PBE gives the (11-20) face of CaGa2P2 [P6_3/mmc, No. 194] (7.7 Å film) an electron affinity of 3.57 eV. PW91 predicts that a neutral beryllium-on-aluminum antisite in Be4CuAl [Cm, No. 8] (under -4.5% of biaxial strain in the (110) plane, 36-atom cell, from the pure elements) (remark: doubtful: it includes the strain energy of another functional's geometry) has an E_form of -0.19 eV. PBE gives Al5InGa2P2As6 [Pm, No. 6] a heat of formation of -0.45 eV atom⁻¹. PBEsol gives the (001) face of CaAgZn [C2/m, No. 12] (5.3 Å film) a surface formation energy of 0.71 J m-2.